Al3CO2 (space group P3), no spin; r²SCAN+rVV10; formation energy: -1.83 eV per atom
InHfSbS5 (space group Pnma); r²SCAN+rVV10; volume: 24.5 Å³ per atom
BeAl2Sn2N4 (space group P21); r²SCAN+rVV10; volume: 12.8 Å³ per atom
(013) Ta2CoB2 surface (space group Immm); r2SCAN; work function: 4.60 eV
Cu2O(SeO4) (space group C2/m); r²SCAN+U; calculated least direct gap: 1.92 eV
Ti4V3N8 (space group R-3m); r2SCAN; volume: 9.6 Å³ per atom
(110) V2NiCuSi2 surface (space group Pmn2_1); r2SCAN; work function: 4.35 eV
Sr2AsN3 (space group Cmc2_1), no spin; r2SCAN; formation energy: -0.63 eV per atom